Calculations on Bi2Rh2Y in Pmmn with PET-MAD-S 1.6 (machine-learned potential) yield a B_0 of 92 GPa.